[rev-vdW-DF2//r2SCAN+rVV10] bare W(110), p-toluidine adsorbed, 1.13 nm² cell (remark: this method missed its lab check on desorption): molecular adsorption energy, E(surface + molecule) − E(surface) − E(molecule) = -3.29 eV